Computed values

When Ta replacing W (TaW) in Ba3W2O9 (barium tungsten oxide) (space group No. 167) is calculated with r2SCAN with HSE06 band edges (remark: further charges may be stable), the full width at half maximum of the emission band at room temperature for electron capture at charge 0 is 0.70 eV.